{"compound": "Sn(SO3)2", "space_group": "P21/c", "system": "Ga on Sn's site, in the growth that favours it most", "method": "r2SCAN with HSE06 band edges", "remark": "further charges may be stable", "formation energy with Fermi level at valence band top (charge 0) [eV]": 1.14, "formation energy with Fermi level at valence band top (charge -1) [eV]": 3.05}
{"compound": "Sr₂ScIrO₆(0 0 1) surface", "space_group": "C2/m", "system": "half a layer of Sc termination above O", "method": "r²SCAN", "work function [eV]": 2.2}
{"compound": "stannite Cu2ZnGeS4", "space_group": "I-42m", "system": "(110) surface, ending in half a plane of Cu2S2 over ZnGeS2, from the bulk band edges", "method": "r²SCAN", "ionization potential [eV]": 5.5}
{"compound": "beta-Si3N4", "space_group": "P63/m", "system": "Hf on Si's site next to P on Si's site", "method": "HSE06", "binding energy (positive if they attract) (Hf_Si(0) + P_Si(+1) → Hf_Si–P_Si(+1)) [eV]": 0.26, "binding energy (positive if they attract) (Hf_Si(0) + P_Si(-1) → Hf_Si–P_Si(-1)) [eV]": 0.92}
{"compound": "BaAgScS₃", "space_group": "Pnma", "system": "H in an interstitial position (Hᵢ), at the defect's most favorable μ limit", "method": "r2SCAN with HSE06 band edges", "formation energy with Fermi level at valence band top (charge +1) [eV]": 0.46, "formation energy with Fermi level at valence band top (charge 0) [eV]": 2.21, "formation energy with Fermi level at valence band top (charge -1) [eV]": 3.24}
{"compound": "TbPt2Si", "space_group": "Pnma", "system": "(101) surface, ending in Tb over Tb and Pt2Si", "method": "r²SCAN", "outer atoms move out from slab middle (Tb) [Å]": -0.14}
{"compound": "skutterudite Rh₂Ge₃Se₃(112̄0) surface", "system": "Se termination above Ge₂Se₂, from the bulk band edges", "method": "HSE06", "electron affinity [eV]": 3.9}
{"compound": "Ni₃Pt(1 0 1) surface", "space_group": "I4/mmm", "system": "half a layer of Ni termination above Ni and Pt", "method": "r²SCAN", "moment within spheres of topmost atoms (Ni) [μB]": 0.96, "moment within spheres of topmost atoms (Pt) [μB]": 0.36}
{"compound": "Hg₂P₂Se₆", "space_group": "C2/c", "system": "I at the Se position (I_{Se}), 8f lattice site located at 0.21, 0.11, 0.16", "method": "r2SCAN+rVV10 with HSE06 band edges", "remark": "further charges may be stable", "emission width at 300 K (hole capture at charge -1) [eV]": 0.41}
{"compound": "Cu₂HgIn₂S₅", "space_group": "Cm", "system": "vacancy on the In sublattice (V_{In}), Wyckoff position 2a (0.79, 0, 0.81)", "method": "r2SCAN with HSE06 band edges", "remark": "further charges may be stable", "unpaired electrons (charge -1)": 0.00, "unpaired electrons (charge -2)": 1, "unpaired electrons (charge -3)": 0.00}
{"compound": "2H-WSe₂", "space_group": "P6₃/mmc", "system": "Re at the W position (Re_{W})", "method": "r2SCAN+rVV10 with HSE06 band edges", "unpaired electrons (charge +1)": 0.00, "unpaired electrons (charge 0)": 1, "unpaired electrons (charge -1)": 0.00}
{"compound": "La2O2(O2)", "space_group": "C2/m", "system": "(201) surface, ending in O over La, from the bulk band edges", "method": "r²SCAN", "ionization potential [eV]": 4.9}
{"compound": "CdIn4P4S", "space_group": "R3m", "system": "(11-20) surface, ending in CdIn4P4S over CdIn4P4S", "method": "r2SCAN+rVV10", "surface energy [J/m²]": 0.8}
{"compound": "VRuAs(1 1 0) surface", "space_group": "F4̄3m", "system": "VRuAs termination above VRuAs, from the bulk band edges", "method": "r²SCAN", "electron affinity [eV]": 4.0}
{"compound": "CdZnS₂", "space_group": "Pna2₁", "system": "antisite S on the Cd sublattice (S_{Cd})", "method": "r2SCAN with HSE06 band edges", "emission width at 300 K (hole capture at charge -1) [eV]": 0.45}
{"compound": "NaNO", "space_group": "P2₁/c", "system": "Cl at the O position (Cl_{O}), Wyckoff position 4e at (0.03, 0.15, 0.86), chemical potentials fixed by the host's decomposition products", "method": "r2SCAN with HSE06 band edges", "formation energy with Fermi level in mid gap [eV]": 2.40}
{"compound": "SnTaO₃", "space_group": "C2", "system": "H in an interstitial position (Hᵢ)", "method": "HSE06", "transition level above valence band (+1/0) [eV]": 0.06, "transition level below conduction band (+1/0) [eV]": 0.00}
{"compound": "orthorhombic MgGeN₂", "system": "N interstitial (Nᵢ)", "method": "r2SCAN with HSE06 band edges", "transition level above valence band (0/-1) [eV]": 2.81, "transition level below conduction band (0/-1) [eV]": 1.33}
{"compound": "Al₃O₃N", "space_group": "R3̄m", "system": "vacancy on the N sublattice (V_{N}), at the defect's most favorable μ limit", "method": "r2SCAN with HSE06 band edges", "remark": "further charges may be stable", "formation energy with Fermi level in mid gap [eV]": 1.18}
{"compound": "IrSiTe(0 0 1) surface", "space_group": "P2₁/c", "system": "Te termination above Si, from the bulk band edges", "method": "r²SCAN", "ionization potential [eV]": 5.3}
{"compound": "BaNb₂O₆(1 2 0) surface", "space_group": "Pbam", "system": "half a layer of BaO₂ termination above O", "method": "r²SCAN", "outer atoms move out from slab middle (O) [Å]": -0.05, "outer atoms move out from slab middle (Ba) [Å]": -0.50}
{"compound": "In₂AlN₃", "space_group": "Cmc2₁", "system": "N interstitial (Nᵢ), atomic chemical potentials pinned by the products of host decomposition", "method": "r2SCAN with HSE06 band edges", "formation energy with Fermi level at valence band top (charge +3) [eV]": 1.81, "formation energy with Fermi level at valence band top (charge +2) [eV]": 1.60, "formation energy with Fermi level at valence band top (charge +1) [eV]": 2.18, "formation energy with Fermi level at valence band top (charge 0) [eV]": 4.12, "formation energy with Fermi level at valence band top (charge -1) [eV]": 6.53}
{"compound": "WMoSe4", "space_group": "P-6m2", "system": "Nb on Mo's site", "method": "HSE06", "transition level above valence band (0/-1) [eV]": 0.09, "transition level below conduction band (0/-1) [eV]": 1.33}
{"compound": "TmMoO4F", "space_group": "C2/m", "system": "Mo on Tm's site", "method": "r2SCAN with HSE06 band edges", "remark": "further charges may be stable", "unpaired electrons outside 4f shells (charge +3)": 0.00, "unpaired electrons outside 4f shells (charge +2)": 1, "unpaired electrons outside 4f shells (charge +1)": 2, "unpaired electrons outside 4f shells (charge 0)": 3}
{"compound": "Si₂N₂O", "space_group": "Cmc2₁", "system": "B at the Si position complexed with F at the O position (B_{Si}–F_{O})", "method": "PBE0", "remark": "B_Si–F_O(-2) is lower with its parts further apart; the host may rearrange around B_Si–F_O(-2)", "transition level above valence band (0/-2) [eV]": 6.41}
{"compound": "m-HfO₂", "system": "Sn at the Hf position complexed with N in an interstitial position (Sn_{Hf}–Nᵢ)", "method": "PBE0", "transition level above valence band (+3/+2) [eV]": 1.60, "transition level above valence band (+2/+1) [eV]": 2.39, "transition level above valence band (+1/0) [eV]": 2.74, "transition level above valence band (0/-1) [eV]": 2.91, "transition level above valence band (-1/-3) [eV]": 4.22}
{"compound": "orthorhombic SiP", "system": "Ge at the P position (Ge_{P}), Wyckoff position 4a (0, 0.0, 0.64)", "method": "DD-RSH-CAM", "remark": "further charges may be stable", "transition level above valence band (0/-1) [eV]": 0.58, "transition level below conduction band (0/-1) [eV]": 1.39}
{"compound": "AlB2-type TaB2", "space_group": "P6/mmm", "system": "dilute Ag solute", "method": "r²SCAN", "remark": "it replaces Ta; with a chemical potential of -1.32 eV for the replaced atom", "heat of solution from its element [eV]": 2.60}
{"compound": "NiSeO₄(0 0 1) surface", "space_group": "Cmcm", "system": "half a layer of Ni termination above O", "method": "r2SCAN+U", "empty surface states below conduction bottom [eV]": 0.44, "tensile surface stress averaged over directions [N/m]": 0.0}
{"compound": "SnF₄(1 1 2) surface", "space_group": "I4₁/amd", "system": "F termination above F and Sn", "method": "r²SCAN", "calculated gap at face [eV]": 4.24}
{"compound": "α-quartz SiO2", "space_group": "P3221", "system": "Hf on Si's site next to interstitial Na", "method": "HSE06", "remark": "the host may rearrange around Hf_Si–Na_i(-1); the host may rearrange around Na_i(-1)", "binding energy (positive if they attract) (Hf_Si(0) + Na_i(-1) → Hf_Si–Na_i(-1)) [eV]": 1.12}
{"compound": "Ba₂InO₃F", "space_group": "P4/nmm", "system": "H in an interstitial position (Hᵢ)", "method": "r2SCAN with HSE06 band edges", "remark": "further charges may be stable", "transition level above valence band (+1/-1) [eV]": 2.33, "transition level below conduction band (+1/-1) [eV]": 1.29}